formula, space group, case, method, remark, result
Cd2GeO4, "Pbam, No. 55", -, HSE06, -, calculated lowest direct bandgap 2.209 eV
BaLi2SiO4, "I-42m, No. 121", -, DD-r2SCANH, -, calculated bandgap energy 8.10 eV
Cu2PdSi, "Amm2, No. 38", -, PBEsol, -, formation energy per atom -0.26 eV atom⁻¹
GeCO4, "I-4, No. 82", -, HSE06, -, formation energy per atom -1.38 eV atom⁻¹
Na4BaAs2, R-3m, +1% biaxial strain in the (10-10) plane, r2SCAN, -, orientationally averaged effective hole mass (harmonic average) 0.386 m0; strain energy per atom 0.895 meV/atom; half-trace of the in-plane stress tensor (compression negative) 0.552 GPa
NiAs-type BaO, "P63/mmc, No. 194", -1% biaxial strain in the (10-10) plane, PET-MAD-S 1.6 (machine-learned potential), -, strain energy per atom 1.459 meV/atom; half-trace of the in-plane stress tensor (compression negative) -1.179 GPa
IrGe4, "P3121, No. 152", -4.5% biaxial strain in the (0001) plane, PET-OMat-S (machine-learned potential), -, V/N 16.9 Å3/atom
Cu4Ni5Ru, "P4/mmm, No. 123", -, SOGGA, -, electronic density of states near the Fermi level (within about 0.2 eV) 1.363 states/eV per atom
Fe13Ge3, "Pm-3m, No. 221", +1.5% uniaxial strain along [110], r2SCAN, -, V/N 12.0 Å3/atom
HgI, I4/mmm, at 0.5 GPa, rev-vdW-DF2, -, me* 0.16 m0
C10H10Fe, "P21/c, No. 14", at 1 GPa, PBEsol, -, calculated bandgap energy 2.64 eV
GaY6ScN8, "P3m1, No. 156", -, SOGGA11-X, -, calculated lowest direct bandgap 3.790 eV; median optical excitation energy 8.814 eV
NbBiO4, "I41/amd, No. 141", -, PBEsol, -, orientationally averaged effective hole mass (harmonic average) 0.636 m0; Hill shear modulus 33.90 GPa; Hill-averaged Young's modulus 93.08 GPa; elastic stiffness constant C11 206.0 GPa; elastic stiffness constant C12 56.39 GPa
Li3AgI4, Pc, -, PBEsol, -, orientationally averaged effective hole mass (harmonic average) 0.870 m0; maximum phonon frequency at Γ (simulation cell) 324.8 cm^-1; ΔE vs. I-42m order -0.118 meV/atom
AlInPAs, "P3m1, No. 156", -, HSE06, -, lattice parameter a 4.071 Å; lattice constant c 6.736 Å; mass per unit volume 4.255 g/cm^3; average distance from each atom to its closest neighbor 2.477 Å; distance from arsenic to the closest atom in its first coordination shell 2.452 Å; maximum distance from As to its first-shell neighbors 2.568 Å
Nb3TaN4, "Cm, No. 8", -, WC, doubtful: it includes the strain energy of another functional's geometry, formation energy per atom -1.52 eV atom⁻¹
HfK2HF5, "Amm2, No. 38", at 8 GPa, HSE06, -, strong-absorption edge at α = 10 × 10⁴ cm⁻¹ 7.151 eV; reflectance R at λ = 589 nm 5.003 %; refractive index at 589 nm 1.576; extinction coefficient κ (λ = 589 nm) 0.000; refractive index at 193 nm 1.778; extinction coefficient κ (λ = 193 nm) 0.000
Cu2MgSiS2TeSe, "P1, No. 1", -, DD-PBE0, -, calculated bandgap energy 1.85 eV
Al5CuRu4, "P4/mmm, No. 123", +3% uniaxial strain along [100], PBEsol, -, electronic density of states near the Fermi level (within about 0.2 eV) 0.600 states/eV per atom; strain energy per atom 6.317 meV/atom; uniaxial stress σ (positive in tension) 5.273 GPa
GeAs2Te4, "R-3m, No. 166", +1% biaxial strain in the (0001) plane, HSE06, -, calculated bandgap energy 0.41 eV
Al3NiY, "Pnma, No. 62", -0.75% uniaxial strain along [010], r2SCAN, -, electronic density of states near the Fermi level (within about 0.4 eV) 0.420 states/eV per atom; strain energy per atom 0.555 meV/atom; uniaxial stress σ (positive in tension) -1.258 GPa
GeAs4STe6, P-3m1, +1.5% biaxial strain in the (0001) plane, r2SCAN0, -, calculated bandgap energy 1.04 eV
TlGaFe6, "P4/mmm, No. 123", -, HSE06, doubtful: it relaxed to a cell whose proportions differ from the given one's by over 8%, total magnetic moment per atom 2.22 Bohr magnetons per atom
CH4N2Se, "P-421m, No. 113", "+3% biaxial strain in the (001) plane, other dimensions held", LDA, -, calculated lowest direct bandgap 3.485 eV